| Compound | Space group | System | Functional | Result |
|---|---|---|---|---|
| MgAu2F8 | P21/c, #14 | free carriers (electrons) | HSE06 + spin-orbit coupling | thermopower at 300 K for a doping level of 1e+18 cm⁻³ -710 μV K⁻¹; thermopower at 300 K for a doping level of 1e+19 cm⁻³ -512 μV K⁻¹; thermopower at 300 K for a doping level of 1e+20 cm⁻³ -314 μV K⁻¹; thermopower at 300 K for a doping level of 1e+21 cm⁻³ -122 μV K⁻¹ |
| Sr4Al6O12Se | I-43m | electrons | r2SCAN + spin-orbit coupling | thermopower at 300 K for a doping level of 1e+18 cm⁻³ -380 μV K⁻¹; thermopower at 300 K for a doping level of 1e+19 cm⁻³ -192 μV K⁻¹; thermopower at 300 K for a doping level of 1e+20 cm⁻³ -58 μV K⁻¹ |
| Sr2Ca2As2O | I4/mmm, #139 | p-type conduction | r2SCAN + spin-orbit coupling | thermopower at 300 K for a doping level of 1e+18 cm⁻³ 495 μV K⁻¹; thermopower at 300 K for a doping level of 1e+19 cm⁻³ 298 μV K⁻¹; thermopower at 300 K for a doping level of 1e+20 cm⁻³ 123 μV K⁻¹; thermopower at 300 K for a doping level of 1e+21 cm⁻³ 40 μV K⁻¹ |
| SiO2 | Cmc21 | electrons | r2SCAN + spin-orbit coupling | thermopower at 300 K for a doping level of 1e+18 cm⁻³ -428 μV K⁻¹; thermopower at 300 K for a doping level of 1e+19 cm⁻³ -235 μV K⁻¹; thermopower at 300 K for a doping level of 1e+20 cm⁻³ -81 μV K⁻¹ |